Formula, Symmetry, Case, Theory, Result
MgZrSn, -, "(001) film, about 8 Å thick (on the ordered crystal's own axes), with Si for the outermost Sn", PBEsol, avg. NN distance r_NN 2.901 Å; out-of-plane distance between the outermost atoms 4.972 Å; distance from a substituent to the closest unsubstituted atom of the slab 2.903 Å
orthorhombic Cu2SiSeTe2, Cmc21, "(1 1 0) face, slab thickness = 12.1 Å", r²SCAN, avg. NN distance r_NN 2.408 Å; film thickness (nucleus to nucleus) 10.68 Å; minimum interatomic distance 2.245 Å
orthorhombic SrLaAu3, Cmcm, "(0 0 1) face, slab thickness = 9.1 Å", r²SCAN, avg. NN distance r_NN 2.929 Å; film thickness (nucleus to nucleus) 7.105 Å; minimum interatomic distance 2.696 Å
tetragonal Ta3VW4, P4/mmm, "(1 1 0) face, slab thickness = 11.2 Å", r²SCAN, avg. NN distance r_NN 2.691 Å; film thickness (nucleus to nucleus) 9.048 Å; minimum interatomic distance 2.538 Å
tetragonal In2BSb3, I-4m2, "(1 0 0) face, slab thickness = 8.5 Å", r²SCAN, avg. NN distance r_NN 2.566 Å; film thickness (nucleus to nucleus) 6.902 Å; minimum interatomic distance 2.256 Å
rhombohedral ordered Cd0.75Hg0.25S0.5Se0.5, R3m, "(11-20) face, slab thickness = 4.2 Å", HSE06, avg. NN distance r_NN 2.505 Å; film thickness (nucleus to nucleus) 2.687 Å; minimum interatomic distance 2.452 Å
Fe3AlGe, R-3m, "(10-11) surface, 16.8 Å film", PBEsol, avg. NN distance r_NN 2.419 Å; film thickness (nucleus to nucleus) 15.85 Å; minimum interatomic distance 2.348 Å
Nb8Pd, -, "(001) film, about 14 Å thick ({110} on the underlying cubic axes), with Ta for the outermost Nb", PBEsol, avg. NN distance r_NN 2.751 Å; out-of-plane distance between the outermost atoms 11.33 Å; distance from a substituent to the closest unsubstituted atom of the slab 2.726 Å
orthorhombic KScRu2O6, Imm2, "(1 0 0) face, slab thickness = 11.3 Å", r²SCAN, avg. NN distance r_NN 2.019 Å; film thickness (nucleus to nucleus) 10.77 Å; minimum interatomic distance 1.872 Å
orthorhombic tin monosulfide, P212121, "(0 0 1) face, slab thickness = 8.3 Å", PBEsol, avg. NN distance r_NN 2.565 Å; film thickness (nucleus to nucleus) 6.318 Å; minimum interatomic distance 2.507 Å
tetragonal MnPdNiGa, I-4m2, "(1 0 0) face, slab thickness = 7.6 Å", r²SCAN, avg. NN distance r_NN 2.527 Å; film thickness (nucleus to nucleus) 6.090 Å; minimum interatomic distance 2.424 Å
NbSn2, I4/mcm, "(101) surface, 10.8 Å film", r²SCAN, avg. NN distance r_NN 2.820 Å; film thickness (nucleus to nucleus) 9.389 Å; minimum interatomic distance 2.697 Å
orthorhombic CaCu2In, Pmma, "(0 0 1) face, slab thickness = 7.2 Å", r²SCAN, avg. NN distance r_NN 2.648 Å; film thickness (nucleus to nucleus) 4.829 Å; minimum interatomic distance 2.495 Å
VHf3NbC5, Imm2, "(010) surface, 4.5 Å film", r²SCAN, avg. NN distance r_NN 2.138 Å; film thickness (nucleus to nucleus) 2.739 Å; minimum interatomic distance 1.978 Å
MoIr, -, "(110) film, ~10 Å slab cut parallel to {100} of the cubic parent structure, with Cu occupying the outermost Ir sites", PBEsol, avg. NN distance r_NN 2.633 Å; out-of-plane distance between the outermost atoms 7.417 Å; distance from a substituent to the closest unsubstituted atom of the slab 2.605 Å
tetragonal LaNi4Ge2, I4/mcm, "(1 0 1) face, slab thickness = 5.2 Å", r²SCAN, avg. NN distance r_NN 2.404 Å; film thickness (nucleus to nucleus) 4.307 Å; minimum interatomic distance 2.313 Å
tetragonal YGeS, I4/mmm, "(1 0 0) face, slab thickness = 5.6 Å", r²SCAN, avg. NN distance r_NN 2.636 Å; film thickness (nucleus to nucleus) 4.064 Å; minimum interatomic distance 2.461 Å
Y6GeTe3Se2, C2/m, "(010) surface, 6.2 Å film", r²SCAN, avg. NN distance r_NN 2.876 Å; film thickness (nucleus to nucleus) 4.633 Å; minimum interatomic distance 2.744 Å
tetragonal NpOS, P4/nmm, "(1 0 0) face, slab thickness = 3.7 Å", PBEsol, avg. NN distance r_NN 2.370 Å; film thickness (nucleus to nucleus) 2.752 Å; minimum interatomic distance 2.217 Å
tetragonal FePt2Au, P4/mmm, "(1 1 0) face, slab thickness = 3.9 Å", PBEsol, avg. NN distance r_NN 2.602 Å; film thickness (nucleus to nucleus) 2.073 Å; minimum interatomic distance 2.520 Å
Mg2Zn3S4Se, Imm2, "(010) surface, 7.8 Å film", HSE06, avg. NN distance r_NN 2.341 Å; film thickness (nucleus to nucleus) 6.451 Å; minimum interatomic distance 2.283 Å
PtAg, -, "(110) film, ~8 Å slab cut parallel to {100} of the cubic parent structure, with Au occupying the outermost Ag sites", PBEsol, avg. NN distance r_NN 2.755 Å; out-of-plane distance between the outermost atoms 6.043 Å; distance from a substituent to the closest unsubstituted atom of the slab 2.808 Å
tetragonal Zr2Al3, P4/m, "(1 1 0) face, slab thickness = 9.4 Å", r²SCAN, avg. NN distance r_NN 2.831 Å; film thickness (nucleus to nucleus) 8.398 Å; minimum interatomic distance 2.723 Å
monoclinic BaCoTe2O8, C2/m, "(1 0 0) face, slab thickness = 4.2 Å", r²SCAN, avg. NN distance r_NN 1.909 Å; film thickness (nucleus to nucleus) 3.299 Å; minimum interatomic distance 1.650 Å
hexagonal SrGa5, P6/mmm, "(11-20) face, slab thickness = 11.4 Å", r²SCAN, avg. NN distance r_NN 2.762 Å; film thickness (nucleus to nucleus) 8.915 Å; minimum interatomic distance 2.586 Å
ZnTa2O6, Imm2, "(100) surface, 11.3 Å film", HSE06, avg. NN distance r_NN 1.859 Å; film thickness (nucleus to nucleus) 10.66 Å; minimum interatomic distance 1.814 Å
orthorhombic Cu2CdSiS2Se2, Fmm2, "(1 1 0) face, slab thickness = 13.9 Å", r²SCAN, avg. NN distance r_NN 2.268 Å; film thickness (nucleus to nucleus) 13.73 Å; minimum interatomic distance 2.044 Å
tetragonal LaPtAuGa2, P4/nmm, "(1 1 0) face, slab thickness = 4.4 Å", r²SCAN, avg. NN distance r_NN 2.564 Å; film thickness (nucleus to nucleus) 3.204 Å; minimum interatomic distance 2.444 Å
monoclinic MgPd2Ag6, C2/m, "(0 0 1) face, slab thickness = 12.0 Å", r²SCAN, avg. NN distance r_NN 2.792 Å; film thickness (nucleus to nucleus) 10.20 Å; minimum interatomic distance 2.729 Å
orthorhombic WRh3, Pmmn, "(0 0 1) face, slab thickness = 9.5 Å", r²SCAN, avg. NN distance r_NN 2.636 Å; film thickness (nucleus to nucleus) 7.750 Å; minimum interatomic distance 2.618 Å
V2Ru, -, "(0001) film, about 13 Å thick ({111} on the underlying cubic axes), with Cr for the outermost V", PBEsol, avg. NN distance r_NN 2.433 Å; out-of-plane distance between the outermost atoms 11.63 Å; distance from a substituent to the closest unsubstituted atom of the slab 2.234 Å
fluorite-type PtSn2, Fm-3m, "(311) surface, 7.8 Å film", r²SCAN, avg. NN distance r_NN 2.688 Å; film thickness (nucleus to nucleus) 6.563 Å; minimum interatomic distance 2.623 Å